First-principles data

AM05 predicts that ordered Zn0.75Cd0.25S [P-43m] has a ZnS–CdS mixing energy (F-43m endmembers as reference) of 15.44 meV/atom.